DFT results

formula; space group; case; theory; remark; result
SiC (silicon carbide); P63mc, hexagonal; γ-line for a rigid shift of 1/3[1-100] on the (0001) plane, cut through the narrowly spaced double layer, i.e. the glide set; DFT-r2SCAN; not checked against measurements; "unstable stacking fault energy γ_usf with relaxation only normal to the slip plane 3107 mJ/m²; fractional slip displacement at the energy maximum, relaxed only along the plane normal 0.5; peak restoring shear stress from the GSFE curve, normal-only relaxation 55.39 GPa; GSFE at full slip (normal relaxation only) -47.6 mJ/m²"
Ge; Fd-3m; slip by 1/2[1-10] on (111), in the shuffle set, with 10×10²⁰ free electrons per cm³; DFT-r2SCAN; not checked against measurements; "unstable stacking fault energy γ_usf with in-plane relaxation also allowed 1091 mJ/m²; fractional slip displacement at the energy maximum, with lateral as well as normal relaxation 0.5"
InP; P63mc; slip by 1/3[2-1-10] on (0001), in the shuffle set; HSE06 on r2SCAN geometries; not checked against measurements; unstable stacking fault energy γ_usf with relaxation only normal to the slip plane 1068 mJ/m²